Calculated properties

formula; symmetry; functional; result
PdGeO4; C2/m; r2SCAN+rVV10; "√⟨u²⟩ per Cartesian component for Pd at 0 K 0.029 Å; √⟨u²⟩ per Cartesian component for Ge at 0 K 0.035 Å; √⟨u²⟩ per Cartesian component for O at 0 K 0.050 Å"
lanthanum iridium arsenide LaIr2As2; P4/nmm; r2SCAN meta-GGA; "√⟨u²⟩ per Cartesian component for La at 0 K 0.034 Å; √⟨u²⟩ per Cartesian component for Ir at 0 K 0.031 Å; √⟨u²⟩ per Cartesian component for As at 0 K 0.037 Å"
LaCrSeO6; P-31c; r2SCAN+U; "√⟨u²⟩ per Cartesian component for La at 0 K 0.035 Å; √⟨u²⟩ per Cartesian component for Cr at 0 K 0.037 Å; √⟨u²⟩ per Cartesian component for Se at 0 K 0.032 Å; √⟨u²⟩ per Cartesian component for O at 0 K 0.055 Å"
barium strontium calcium fluoride BaSr2Ca2F10; I4/mmm; r2SCAN meta-GGA; "√⟨u²⟩ per Cartesian component for Ba at 0 K 0.036 Å; √⟨u²⟩ per Cartesian component for Sr at 0 K 0.039 Å; √⟨u²⟩ per Cartesian component for Ca at 0 K 0.049 Å; √⟨u²⟩ per Cartesian component for F at 0 K 0.064 Å"
CrGe (chromium monogermanide); P213; r2SCAN meta-GGA; "√⟨u²⟩ per Cartesian component for Cr at 0 K 0.044 Å; √⟨u²⟩ per Cartesian component for Ge at 0 K 0.042 Å"
Lu2O2(O2); C2/m; r2SCAN meta-GGA; "√⟨u²⟩ per Cartesian component for Lu at 0 K 0.028 Å; √⟨u²⟩ per Cartesian component for O at 0 K 0.053 Å"
MgMnTeO6; P-31c; r2SCAN+U; "√⟨u²⟩ per Cartesian component for Mg at 0 K 0.054 Å; √⟨u²⟩ per Cartesian component for Mn at 0 K 0.034 Å; √⟨u²⟩ per Cartesian component for Te at 0 K 0.028 Å; √⟨u²⟩ per Cartesian component for O at 0 K 0.051 Å"
Pb(OH)Cl; C2/m; r2SCAN+rVV10; "√⟨u²⟩ per Cartesian component for Pb at 0 K 0.039 Å; √⟨u²⟩ per Cartesian component for O at 0 K 0.065 Å; √⟨u²⟩ per Cartesian component for H at 0 K 0.151 Å; √⟨u²⟩ per Cartesian component for Cl at 0 K 0.067 Å"
antimonselite (antimony triselenide); -; r2SCAN+rVV10; "√⟨u²⟩ per Cartesian component for Sb at 0 K 0.045 Å; √⟨u²⟩ per Cartesian component for Se at 0 K 0.046 Å"
barium strontium calcium oxide Ba2SrCaO4; P2/m; r2SCAN meta-GGA; "√⟨u²⟩ per Cartesian component for Ba at 0 K 0.038 Å; √⟨u²⟩ per Cartesian component for Sr at 0 K 0.039 Å; √⟨u²⟩ per Cartesian component for Ca at 0 K 0.053 Å; √⟨u²⟩ per Cartesian component for O at 0 K 0.067 Å"
sodium indium sulfide Na5InS4; P21/m; r2SCAN meta-GGA; "√⟨u²⟩ per Cartesian component for Na at 0 K 0.076 Å; √⟨u²⟩ per Cartesian component for In at 0 K 0.042 Å; √⟨u²⟩ per Cartesian component for S at 0 K 0.059 Å"
omega-tungsten diboride; -; r2SCAN meta-GGA; "√⟨u²⟩ per Cartesian component for W at 0 K 0.024 Å; √⟨u²⟩ per Cartesian component for B at 0 K 0.051 Å"